First-principles data

Ni<sub>3</sub>Al<sub>4</sub> (space group C2/m), (001) face, 12.4 Å thick layer | r2SCAN meta-GGA (remark: doubtful: it includes the strain energy of another functional's geometry) | surface energy: 2.34 J/m2
FeSbO<sub>4</sub> (space group F222) | r2SCAN meta-GGA | highest spin moment of any atom: 3.840 μ_B
Mg<sub>3</sub>Cd<sub>2</sub>ZnSe<sub>6</sub> (space group Cm), point defect P<sub>Se</sub> (site 5 of 6), 16.7% P-doped | HSE03 (remark: doubtful) | net spin magnetic moment per cell: 0.000 μ_B | highest spin moment of any atom: 0.000 μ_B
GeSi<sub>2</sub>N<sub>4</sub> (space group P2<sub>1</sub>/m), (010) face, 4.5 Å thick layer | revTPSS | computed band gap: 0.85 eV
SnGe (space group F-43m), (110) surface, 6.6 Å film, hydrogen-capped | DFT (PBE) | film thickness t between the outermost non-hydrogen atom centers: 4.292 Å | shortest distance between non-H atoms: 2.657 Å
ScSbSe<sub>2</sub>Te (space group R3m), 2D slab, N = 3 layers | DFT-LDA (remark: doubtful) | E<sub>vac</sub> − E<sub>F</sub>: 5.90 eV
In3Al2As4P (space group P1) | DFT (PBEsol) | V/N: 25.3 Å³/atom
Zn<sub>2</sub>Mn<sub>3</sub>O<sub>8</sub> (space group P6<sub>3</sub>mc), point defect Cu<sub>Zn</sub> (6-fold site), 1/4 substitution | DFT (PBEsol) | cell length a: 5.714 Å | cell length c: 9.193 Å | mean distance between the dopant and its 6 nearest neighbours: 2.061 Å | volume change per atom: -0.771 %